Computed values

r2SCAN predicts that a Zn atom (bonded to 4 O; to 5 O without the defect; 2.24 Å from the defect) at an O vacancy holding one H (charge +1; as H on metal; the missing O was bonded to 2 In and 1 Zn; nearest metals In at 2.0 Å, In at 2.1 Å, Zn at 2.2 Å, Zn at 3.1 Å and Ga at 3.2 Å) in reduced-density amorphous InGaZnO$_{4}$ (ρ = 5.24 g cm⁻³) (remark: such values missed their lab check; a learned potential made the glass) has a C_Q(⁶⁷Zn) of 25.2 MHz and an asymmetry parameter η of the electric field gradient tensor of 0.11. r2SCAN+rVV10 gives an inhibitor layer of hexanethiol (bound by HexSH → C6H13S* + ½ H2) on bare TiN(100) surface (1.78 nm² periodic slab model) (remark: this method missed its lab check on layers' densities and losses) a reaction energy per newly adsorbed molecule as the surface density rises from 3.9 to 4.5 molecules/nm² of -1.17 eV, a reaction energy per newly adsorbed molecule as the surface density rises from 4.5 to 5 molecules/nm² of -1.83 eV and a reaction energy per newly adsorbed molecule as the surface density rises from 5 to 5.6 molecules/nm² of -1.72 eV. r2SCAN+rVV10 predicts that Ge(100)-p(2×2) + 1.6 HF/nm², adsorbed on the bare buckled-dimer surface (in-plane supercell area: 1.28 nm2) (remark: this method missed its lab check on level shifts) has a highest occupied state of the slab relative to the vacuum level of -5.56 eV and a LUMO energy of the slab with respect to the vacuum level of -4.81 eV. LC-ωPBE-D3(BJ)/SMD//B3LYP-D4 predicts that the aqueous cleavage of the Ga-N bond of Ga(OH)2(H2O)-NHGa(OH)2(H2O) (a cluster model of GaN) by Cl⁻ (3 further explicit waters, etchant at 1 mol/L, an alternative to the lowest path found, direct path with no adduct) (remark: this method missed its lab check; the metal has fewer neighbors than in many solids, so may react far more easily than its film; the metal may hold too few waters; ωB97M-V's barriers on metals are below measured ones; forms with a further bridge, which can be much lower, were left out) has an effective activation Gibbs energy at 25 °C (maximum rise above the lowest preceding minimum, reactants included) of 58.7 kJ/mol. transition-state theory on r2SCAN+rVV10 gives the reaction Si-O + H2O → Si-OH + H-O of one molecule with one Si-O bond in non-crystalline SiO$_{2}$ (one representative site, d(Si–O) = 1.63 Å, ∠Si–O–Si = 142°, attacked Si bound to 4 O, leaving O to 2 Si) (remark: not checked against measurements; a learned potential made the glass; rough, as the saddle's unstable mode wasn't resolved; no tunnelling or back reaction) a log₁₀(k$_{0}$/s⁻¹) at 25 °C, with the zero-point term absorbed into the prefactor k$_{0}$ of 11.4, a log10 of the first-order rate constant in s⁻¹ at 400 °C for a molecule adjacent to the bond of -1.8, a log10 per-bond rate (s⁻¹, equilibrated with 1 bar of gas, 400 °C) of -4.7, a log₁₀(k$_{0}$/s⁻¹) at 400 °C, with the zero-point term absorbed into the prefactor k$_{0}$ of 10.9, a log10 of the first-order rate constant in s⁻¹ at 900 °C for a molecule adjacent to the bond of 3.4 and a log10 per-bond rate (s⁻¹, equilibrated with 1 bar of gas, 900 °C) of -0.5. ωB97M-V//ωB97X-D3(BJ) gives gaseous SOF (name: fluorooxosulfur) an EA (adiabatic) of 1.33 eV. r2SCAN ΔSCF on r2SCAN+rVV10 geometries predicts that an N atom (bonded to 2 C and Hf; one of 2 alike) of intact adsorbed Hf(NMe2)4 on Ir(111) surface with a 1/4 ML (2×2) oxygen overlayer in fcc hollow sites (at a coverage of 0.98/nm²) (remark: not checked against measurements) has a N 1s core-level shift relative to N bonded to 2 C and Hf in gas-phase Hf(NMe2)4 (adsorbate-free surface's work function added) of 0.14 eV, an initial-state shift ΔE$_{init}$(N 1s) relative to N bonded to 2 C and Hf in a free Hf(NMe2)4 molecule, corrected by adding the work function of the slab without adsorbate of 1.72 eV and a final-state (screening) part of the N 1s shift (relative to N bonded to 2 C and Hf in gaseous Hf(NMe2)4, after adding the adsorbate-free surface's work function) of -1.58 eV. r2SCAN-D4//ωB97X-D3(BJ) gives the product complex of the gas-phase ligand exchange RhCp(CO)2 + AlH3 → RhH(CO)2 + AlH2Cp (singlet) (remark: not checked against measurements) an enthalpy change from the free reactants at 298 K of -105.0 kJ/mol. BEEF-vdW on rescaled rev-vdW-DF2 geometries predicts that outward hopping of N atoms at the IrAl(110) surface with Al/Ir termination (nitrogen at 2.0 atoms per nm², moving from its lowest energy minimum at depths of 2.15 to 4.3 Å to its lowest at depths up to 2.15 Å) (remark: not checked against measurements; a whole plane shifted sideways, so it may depend on the slab's size) has a zero-point-exclusive overall barrier height of 0.31 eV. RPBE on rescaled r2SCAN geometries predicts that a suspended (100)-oriented film, 1.24 nm in thickness, of CoSi$_{2}$ (Fm$\bar{3}$m) (9 atomic layers, Si-terminated on both sides, ordered H adlayer of 7.1 atoms/nm² on the top surface, T = 300 K, transport along [011]) (remark: not checked against measurements) has a ballistic conductance per unit width for a Fermi level shift of -0.2 eV of 13.2 G₀/nm, a ballistic conductance per unit width for a Fermi level shift of -0.1 eV of 13.1 G₀/nm, a ballistic conductance per unit width for a Fermi level shift of +0.1 eV of 11.5 G₀/nm and a ballistic conductance per unit width for a Fermi level shift of +0.2 eV of 10.8 G₀/nm. r2SCAN predicts that Pca2_1 ZrO$_{2}$:Sc with 6.25% Sc on the cation sublattice and 1.56% compensating plus 1.56% uncompensated V_O on the O sublattice (stress-free, one Zr$_{30}$Sc$_{2}$O$_{62}$ SQS, monodomain, 1 = long axis, 3 = polarization direction with fluorite as the nonpolar reference) (remark: not checked against measurements) has a piezoelectric charge coefficient (d33) of -2.2 pm/V, a piezoelectric charge coefficient (d31) of -2.6 pm/V, a piezoelectric charge coefficient (d32) of -2.6 pm/V, a piezoelectric charge coefficient (d15) of -2.8 pm/V, a piezoelectric charge coefficient (d24) of 9.7 pm/V and a thin-film piezoelectric coefficient d33,f along c, substrate-clamped of -3.76 pm/V. r2SCAN+rVV10 gives a surface W atom (bonded to H and 10 W; level with the adsorbate-free surface's top heavy atom; one of 3 alike) beside reacted Zr(NMe2)4 (split into C8H23N4Zr (on W) and H (on W)) on bare W(110) slab (at a coverage of 0.88/nm²) (remark: other products may be lower) a bonded W–H distance of 2.07 Å, a lower end of the W–W bond-length range of 2.67 Å and a longest W–W bond length of 3.20 Å. optB88-vdW//rev-vdW-DF2 predicts that the reaction Mo((CH3)3CN)2(N(CH3)2)(NH3)* → Mo((CH3)3CN)2(N(CH3)2)(NH2)* + H* on Mo/N-terminated β-Mo2N(001) (remark: the same calculation in rev-vdW-DF2 missed its lab check; the program warned about an electronic state; only an estimate, as no saddle converged) has a reaction barrier measured from the adsorbed reactant of 0.57 eV. r2SCAN+rVV10 predicts that Co_6/ML-WSe$_{2}$ (ML = monolayer) (no reaction with the surface) (remark: this method missed its lab check; rests on an intact structure that is metastable against reacting with the surface) has an energy of the heaped or upright form less the flat-lying form of -0.73 eV. r2SCAN + Boltzmann transport with a constant mean free path predicts that Lu3Ir3Ga8 (Immm) (r2SCAN structure, axes a < b < c) (remark: not checked against measurements) has a three-axis-averaged transverse orbital Δρ/ρ(0) at Bℓ = 100 T nm (ℓ the mean free path) of 3.4 %, a three-axis-averaged transverse orbital Δρ/ρ(0) at Bℓ = 1000 T nm (ℓ the mean free path) of 89 %, an orbital Δρ/ρ (B ∥ I, three-axis average, Bℓ = 100 T nm) of 1.6 % and an orbital Δρ/ρ (B ∥ I, three-axis average, Bℓ = 1000 T nm) of 26 %. B2GP-PLYP-D3(BJ)//ωB97X-D3(BJ) gives the gas-phase dissociative ionization e⁻ + Zn(allyl)Me → Zn(allyl) + CH3⁺ + 2 e⁻ (remark: not checked against measurements) a thermodynamic energy threshold E$_{thr}$ at 0 K of 12.73 eV. r2SCAN+rVV10 gives H$_{2}$Se on a Si(100)-(2×1) slab whose dimer atoms each carry one Cl (undissociated, 0.85 molecules/nm²) a shortest nonbonded H···Cl distance between adsorbate H and surface Cl of 3.04 Å and a largest-magnitude change in Se-H bond length on adsorption (signed) of 0.001 Å. rev-vdW-DF2 gives HCOO(a) → HCO(a) + O(a) on the Cu(111) facet a C–O distance in the transition state, breaking bond of 2.12 Å, a ν$_{imag}$ of the transition state (magnitude, slab frozen) of 164 cm-1, a net atomic Bader charges summed over the adsorbate in the transition state of -1.11 e and a change in forward activation energy on including zero-point energy of -0.09 eV. r2SCAN predicts that a niobium substitutional in cubic diamond (C) (charge-state-specific ground-state geometry) has a relaxation volume of the defect with charge 0 of 15.5 Å³, a minimum dE_f/dε over defect orientations for biaxial tensile strain in the (001) plane, charge state 0 of -820 meV/%, a maximum dE_f/dε over defect orientations for biaxial tensile strain in the (001) plane, charge state 0 of -699 meV/%, a strain derivative of the defect formation energy for uniaxial stress along [110] (tensile strain positive), charge state 0, minimum over defect orientations of -404 meV/% and a maximum ∂E$_{form}$/∂ε over orientations, uniaxial tension along [110] with lateral relaxation, charge state 0 of -345 meV/%. HSE06 predicts that iron substituting for hafnium in HfZrO$_{4}$ (Pc) (polar orthorhombic phase, Hf and Zr in alternate (001) planes, charge -1, spin 5/2, about C1 symmetry, nucleus: O with 1 Fe at 2.10 Å, 2 Zr at 2.13 to 2.29 Å and 1 Hf at 2.23 Å, 2.1 Å from the atom with the most spin) has a p contribution to the site's PAW-sphere spin magnetisation of 0.064 electrons. HSE06 on r2SCAN+rVV10 geometries gives substitutional N on the O site at the 180° (11$\bar{2}$0) domain wall of LiNbO$_{3}$ (R3c) (Y-wall, charge state -1, defect site (0.625, 0.875, 0.25) in rhombohedral coordinates of the non-polar reference structure, 82 Å² wall area per defect) (remark: not checked against measurements; the two domains differ here, though by symmetry they shouldn't; uncorrected for its images' field, which can attract the wall) an E$_{b}$ to the domain wall (positive if attractive) of -0.003 eV and an unsigned energy difference of the defect between the two domains of 0.034 eV. CCSD(T)//ωB97X-D3(BJ) gives the gas-phase electron-impact dissociative ionization e + SnHBr → SnBr⁺ + H + 2e (remark: not checked against measurements) a thermodynamic energy threshold E$_{thr}$ at 0 K of 9.59 eV. rev-vdW-DF2 gives CHOH dissociation into CH and OH on the Si-terminated (011) surface of PtSi (lattice axes b < a < c) (remark: not checked against measurements; the surface itself rearranges) a reaction energy for separately adsorbed reactants and products of -0.97 eV. PBEsol + transition-state theory with r2SCAN vibrations predicts that Ir–Si vacancy pair in IrSi (Pnma) (remark: the same calculation in r2SCAN missed its lab check on diffusion in compounds; the perfect crystal would probably distort at 0 K; a lower path may exist; the crystal distorts easily, so it may depend on the cell) has a base-10 logarithm of the a-axis defect diffusivity in cm²/s at 300 °C of -16.6.